PBEsol at r2SCAN's lattice predicts that a Sr–Si defect pair (Sr_La–Si_La) in hexagonal lanthanum(III) oxide (P3̄m1, trigonal) (charge -2, C1 symmetry) (remark: the structure may be metastable in r2SCAN) has an average distance between the defect Si atom and 2 neighboring O atoms of 1.733 Å.